Simulation summary

At the HSE06 ΔSCF on r2SCAN+rVV10 geometries level, an N atom (in a molecule with no bond to the surface; bonded to 2 C) of intact adsorbed 1,2,4-triazole on amorphous SiO2 with 4.1 Si-CH3 groups/nm² (θ = 0.69 nm⁻²) (remark: not checked against measurements; one small patch, and a learned potential made the glass) shows a core-level N 1s binding-energy shift (relative to N bonded to 2 C in gaseous triazole) of -1.59 eV. At the HSE06 ΔSCF on r2SCAN+rVV10 geometries level, an N atom (in C6H23HfN6Ti; bonded to 2 C and Ti; one of 3 alike) of the adsorbed product of the step Hf-N-H* + Ti(NMe2)4 → Hf-N-Ti(NMe2)3* + HNMe2 (earlier: HfCl4 binds at N-H and loses Cl as HCl, then NH3 replaces the grafted group's Cl with NH2, releasing HCl (three times)) on (0001) face of beta-Si3N4 bearing 6.0 NH2 and 6.0 NH species per square nanometre (θ = 0.67 nm⁻²) (remark: not checked against measurements; the product may have lower forms) shows a core-level N 1s binding-energy shift (relative to N bonded to 2 C and Ti in gaseous Ti(NMe2)4) of -1.89 eV.